First-principles data

## FeRu3Ga2 in Amm2
PBEsol+DMFT results
largest lasting moment of a d shell in the paramagnet: 2.329 μB
largest instantaneous moment of a d shell: 2.645 μB

## SrMg5Bi4 in P-3m1, K substituting for Sr, 1 in 4
HSE06 hybrid DFT results
remark: doubtful: the k-mesh, or the interpolation on it, may be too coarse
computed widest gap near the Fermi level: 0.508 eV

## HgTl, (110) film, about 11 Å thick, with Zn for the outermost Hg
DFT (PBEsol) results
mean distance to the nearest neighbour: 3.088 Å
height between the outermost atoms: 7.760 Å
distance from a replaced site to the nearest atom of the rest of the film: 2.980 Å

## Ga4BAs4Sb(11-20) slab in R3m, 7.9 Å slab
BEEF-vdW results
remark: doubtful: it includes the strain energy of another functional's geometry
surface energy: 0.3 J/m²

## Na2TiTeO6(11-20) slab in R-3, 10.8 Å slab
HISS results
electron affinity: 3.9 eV

## TiTaNbMo6 in Fmm2
DFT (PBEsol) results
density of states within about 0.4 eV of the Fermi level: 0.707 states/eV per atom

## Cu3Si in Pm-3m, (311) surface, 9.7 Å film
r2SCAN meta-GGA results
remark: doubtful
density of states within about 0.2 eV of the Fermi level: 0.315 states/eV per atom

## Nb5Si3 (pentaniobium trisilicide) in Fmmm, vanadium-on-Nb substitution (4-fold site), 1 out of 20
DFT (PBEsol) results
substitution energy: 0.0 eV

## TiBr2 (titanium dibromide) in C2/m, 2D form, 1 ML
HSE06+D3 results
ionization energy: 4.8 eV

## NbFeNiGa in I-4m2, Pt-on-Fe substitution (Pt(Fe)), 1 out of 8
DFT (PBEsol) results
substitution energy: -0.5 eV

## BaAuO2 in R-3m
DFT (PBEsol) results
lowest optical phonon at the zone centre (negative if imaginary): 88.90 cm⁻¹

## Ca6S5 in C2/m, N-on-S substitution (N(S)) (site 3 of 3), 1 out of 15
r2SCAN meta-GGA results
substitution energy: 3.0 eV

## Hf2PtS2Se4 in Cm
r²SCAN+D3(BJ) results
formation energy: -1.2 eV per atom

## RbBeI3 in C2/m, (001) surface, 12.0 Å film
HSE06 hybrid DFT results
mean distance to the nearest neighbour: 2.661 Å
distance between the film's outermost nuclei: 9.242 Å
shortest distance between two atoms: 2.359 Å

## Hg2Zn3Se5(100) slab in Imm2, 6.2 Å slab
r²SCAN+SOC results
remark: doubtful: it includes the strain energy of another functional's geometry
surface energy: 0.3 J/m²

## MgTa2O6 in P42/mnm, Ru substituting for Ta, 1 in 8
PET-OMat-S (machine-learned potential) results
substitution energy: 7.4 eV